compound  symmetry  case  method  remark  result  expt.
CaRuO3  I4/mcm, No. 140  lattice parameters set to SrRuO3 values  r2SCAN meta-GGA  -  DOS within ~0.4 eV of EF 0.353 states/eV per atom; spin polarization P close to the Fermi level -87.17 %; largest atomic spin magnetic moment 1.452 μB  -
violarite (FeNi2S4)  Fd-3m, No. 227  -1.5% (110) biaxial strain  DFT (PBE)  -  DOS within ~0.4 eV of EF 0.531 states/eV per atom  -
magnetite (Fe3O4)  -  +0.8% (001) biaxial strain  DFT (PBE)  -  DOS within ~0.4 eV of EF 0.490 states/eV per atom; largest atomic spin magnetic moment 3.519 μB  unstrained Fe3O4 (Fd-3m): ordered moment = 3.7 μB (powder, for Fe, 298 K, B (octahedral) site, room temperature uncertain)
Nb4Zn3Al6Si3  Pmm2, No. 25  lattice parameters set to Nb4Zn3Ga6Si3 values  DFT (PBEsol)  -  DOS within ~0.4 eV of EF 0.275 states/eV per atom  -
W2MoReS8  P-6m2, No. 187  -  PBE+D3(BJ)  -  DOS within ~0.4 eV of EF 0.256 states/eV per atom; spin polarization P close to the Fermi level 12.96 %; largest atomic spin magnetic moment 0.234 μB  -
Ta5NbC6  P-6  at 6 GPa  rSCAN  -  DOS within ~0.4 eV of EF 0.432 states/eV per atom  -
Sc2Ge3Se6  R3m, No. 160  -  DFT (PBEsol)  -  DOS within ~0.4 eV of EF 0.197 states/eV per atom  -
TiNb5W2C4  Pm, No. 6  -0.8% [001] uniaxial strain  AM05  -  DOS within ~0.4 eV of EF 0.427 states/eV per atom; ΔE vs. the undeformed cell 0.989 meV atom⁻¹; uniaxial stress (+ tensile, − compressive) -2.818 GPa  -
HfTi3Nb2N6  P4/mmm, No. 123  -  DFT (PBEsol)  -  DOS within ~0.4 eV of EF 0.421 states/eV per atom  -
Ta6CN5  P2/m, No. 10  pressurized to 6 GPa  DFT (PBE)  -  DOS within ~0.4 eV of EF 0.370 states/eV per atom  -
ZrTiSn2S8  P2/m, No. 10  +0.8% (001) biaxial strain  PBE+D3(BJ)  -  DOS within ~0.4 eV of EF 0.168 states/eV per atom; ΔE vs. the undeformed cell 1.068 meV atom⁻¹; average in-plane stress (tensile positive) 1.102 GPa  -
WNbV2O8  Cmmm, No. 65  -  DFT-LDA  doubtful  DOS within ~0.4 eV of EF 0.600 states/eV per atom; spin polarization P close to the Fermi level 10.20 %; largest atomic spin magnetic moment 0.616 μB  -
MnFe4Ni11  Cm, No. 8  +2.4% (010) biaxial strain  r2SCAN meta-GGA  -  DOS within ~0.4 eV of EF 0.738 states/eV per atom; spin polarization P close to the Fermi level -61.11 %; largest atomic spin magnetic moment 3.534 μB  -
Pb5Ge7  C2, No. 5  -  DFT (PBEsol)  -  DOS within ~0.4 eV of EF 0.439 states/eV per atom  -
Ir3Ge7-type Mo3Sb7  -  -  r2SCAN meta-GGA  doubtful  DOS within ~0.4 eV of EF 0.689 states/eV per atom  -
ordered RuCl1.5Br1.5  Pm, No. 6  +1% (001) biaxial strain  r2SCAN+D3(BJ)-ATM  doubtful  DOS within ~0.4 eV of EF 0.577 states/eV per atom  -